DFT results

## trigonal Ni2InCuSn4 [P-3m1, trigonal], in the unit cell of Ni2PdCuSn4
v2-sregTM results
D(E) averaged from about 0.2 eV below to about 0.2 eV above EF: 0.384 states/eV per atom

## tetragonal VW4Si3 [I4/mcm, tetragonal]
GGA-PBEsol results
formation energy per atom: -0.36 eV atom⁻¹

## hexagonal Y3RhPd2Ga3 [P-62m, hexagonal], in the unit cell of Sc3RhPd2Ga3
r²SCAN results
D(E) averaged from about 0.2 eV below to about 0.2 eV above EF: 0.543 states/eV per atom

## orthorhombic Ca4GaTaO8 [Cmmm, orthorhombic]
MS0 results
remark: doubtful
hole effective mass (harmonic mean over directions): 1.538 mₑ

## trigonal NbV2Se4Te2 [P3m1, trigonal], FM ordering
rev-vdW-DF2 results
volume: 22.8 Å³ per atom

## triclinic Hf3PtSe8 [P1, triclinic], -3% equibiaxial strain in (001)
M06-SX results
calculated minimum vertical band gap: 1.240 eV

## tetragonal SrNiGe3 [I4mm, tetragonal]
WC results
D(E) averaged from about 0.2 eV below to about 0.2 eV above EF: 0.356 states/eV per atom

## La4Fe4AlGa [C2]
PET-OMat-S (machine-learned potential) results
G_Hill: 18.63 GPa
Young's modulus (Voigt–Reuss–Hill average): 49.09 GPa
VRH Poisson's ratio: 0.318
longitudinal acoustic velocity (polycrystalline average): 3.180 km s⁻¹
polycrystalline transverse sound velocity: 1.643 km s⁻¹
θD from elastic constants: 198.3 K

## rhombohedral Bi4S3Te3 [R3m, rhombohedral]
rev-vdW-DF2 results
volume: 30.1 Å³ per atom

## orthorhombic CuSbSe [Pmn2_1, orthorhombic]
GGA-PBEsol results
D(E) averaged from about 0.2 eV below to about 0.2 eV above EF: 0.334 states/eV per atom

## hexagonal Ta2Nb2TiN5 [P-6m2, hexagonal]
r²SCAN results
D(E) averaged from about 0.2 eV below to about 0.2 eV above EF: 0.295 states/eV per atom

## rhombohedral Bi2Sb2Se3Te3 [R3m, rhombohedral], R3m-type order, 0% pairs of dissimilar atoms
HSE06+D3(BJ) results
remark: doubtful: it includes the strain energy of another functional's geometry
energy per atom referenced to the R-3m-ordered phase with 0% unlike pairs: 3.756 meV per atom